Simulation summary

Q: What does DFT (PBE) give for zinc indium selenide (ZnIn₂Se₄) (space group Aem2)?
A: The mean electron effective mass is 0.11 electron masses.

Task: estimate the DFT (PBE) result for Ba₂ZrVS₆ (space group P3̄m1) (-1.5% biaxial strain in the (11-20) plane).
Answer: largest spin moment on one atom 0.399 μB, energy relative to the unstrained cell 3.094 meV/atom and mean in-plane stress, positive in tension -1.352 GPa

Task: estimate the PW91 result for a 2D form of cadmium monoxide (CdO).
Answer: work function 4.6 eV

Task: estimate the r2SCAN meta-GGA result for ordered Ge₀.₂₅Si₀.₇₅C (space group Cm) (remark: doubtful: it includes the strain energy of another functional's geometry).
Answer: formation energy -0.2 eV per atom

Q: What does PET-OMat-S+D3(BJ) (machine-learned potential) give for ordered AlP₀.₅As₀.₅ (space group Pmn2₁)?
A: The volume is 21 Å³ per atom.

Q: What does DFT (PBEsol) give for Pd2GeSi (space group P21) (-1.5% biaxial strain in the (100) plane)?
A: The longest distance from Pd to its first shell of neighbours is 3.115 Å and the strain normal to the (100) plane is 2.079 %.

Q: What does PET-MAD-S 1.6 (machine-learned potential) give for InGaAlN₃ (space group P3m1)?
A: The volume is 12 Å³ per atom.

Q: What does PBE+U give for BaV₂Ta₂O₉ (space group Cmc2₁)?
A: The formation energy is -3.0 eV per atom.

Task: estimate the DFT (PBEsol) result for Co₆PtNi (space group P6̄m2) (+2% uniaxial strain along [11-20], other dimensions held) (remark: doubtful).
Answer: energy relative to the unstrained cell 4.758 meV/atom

Q: What does DFT-LDA give for C14 Laves phase NbFe2 (space group P63/mmc) (-1.5% biaxial strain in the (0001) plane) (remark: doubtful)?
A: The net magnetic moment is 0.1 μB per atom.

Q: What does DFT (PBE) give for Ga4AlPAs4 (space group Cm) (+2.25% biaxial strain in the (001) plane)?
A: The mean electron effective mass is 0.06 electron masses.

Q: What does DFT (PBEsol) give for TiSi₂O₆ (space group C2)?
A: The hole mass (harmonic mean over directions) is 2.721 m_e.

Task: estimate the PBE0@PBE result for indium orthotantalate (InTaO₄) (space group Cmmm) (+1% biaxial strain in the (100) plane).
Answer: calculated band gap 5.0 eV

Q: What does MACE-MPA-0 (machine-learned potential) give for Sn2GeSi (space group P-4m2) (+1% biaxial strain in the (001) plane, other dimensions held)?
A: The energy relative to the unstrained cell is 2.233 meV/atom and the mean in-plane stress, positive in tension is 1.241 GPa.

Q: What does r2SCAN meta-GGA give for cubic zirconium(IV) oxide?
A: The mean electron effective mass is 0.85 electron masses.

Q: What does r2SCAN meta-GGA give for a sheet of CaMg2Cl6 (remark: doubtful: it includes the strain energy of another functional's geometry)?
A: The formation energy is -2.3 eV per atom.